First-principles data

C3H3BrN2S3 [P21/m] was studied in r²SCAN+D3(BJ)+SOC (remark: doubtful), where its me* equals 3.54 m_0.
C18H8B2N4O4 [P-1] (at p = 1 GPa) was studied in r²SCAN+D3(BJ) (remark: doubtful: two programs disagree under rVV10), where its me* equals 2.25 m_0.
Within DFT (PBEsol), CsYS2 [R-3m] is found to have a me* of 0.46 m_0.
C10H4N2S2 [P-1] (at 4 GPa) was studied in TASK, where its me* equals 1.82 m_0.
IrAsTe [Pca21] was studied in TASK, where its me* equals 0.91 m_0.
Within WC, BaInAlO4 [I4mm] is found to have a me* of 0.25 m_0.
A two-dimensional structure of ScSb3Se4Te2 (uniaxial ΔL/L0 = +1% along the in-plane direction orthogonal to a shortest lattice vector) was studied in DFT (PBEsol), where its me* equals 0.16 m_0.
Ba4Bi2S [I4/mmm] (at p = 1.5 GPa) was studied in r2SCAN meta-GGA (remark: doubtful: two programs disagree under PBEsol), where its me* equals 0.28 m_0.
InTaO4 [Cmcm] ((001) in-plane biaxial strain of -1.6%) was studied in optB88-vdW, where its me* equals 0.60 m_0.
Mg6Te5Se [C2/m] (-3.6% strain along the [010] axis, no transverse cell relaxation) was studied in DFT (PBEsol), where its me* equals 0.23 m_0.
Mg2SiGeP2As2 [P1] (P1 ordering, 58% unlike pairs) was studied in r2SCAN meta-GGA, where its me* equals 0.56 m_0.
Pb4Hf3O10 [I4/mmm] was studied in DFT (PBEsol), where its me* equals 0.38 m_0.